DFT results

Task: estimate the r2SCAN on r2SCAN+rVV10 geometries result for a Cl atom (bonded to Mo) of intact adsorbed MoO2Cl2 on bare (111) surface of cubic bixbyite In2O3 (surface coverage 0.56 nm⁻²) (remark: at best metastable, as a reacted form is lower; less sure, as electrons probably drifted into a level that the hole pulls down).
Answer: final-state Bader charge of Cl, including the core-hole charge 0.12 e and increase in the adsorbate's Bader electron population with the core hole (an overestimate of the charge transfer) 0.33

Q: What does PBEsol on HSE06 geometries give for a Li-on-Ga substitution neighboring a N-on-O substitution in β-gallium(III) oxide [No. 12] (charge +1, spin 1, on the Ga site with 4 O at a mean 1.84 Å and the O site with 3 Ga at a mean 1.91 Å, about C1 symmetry) (remark: such values missed their lab check; not corrected for spin contamination; values under 150 MHz may be the supercell's)?
A: The spin-spin contribution to the zero-field splitting D is 32884 MHz and the spin-spin ZFS parameter abs(ESS) is 140 MHz.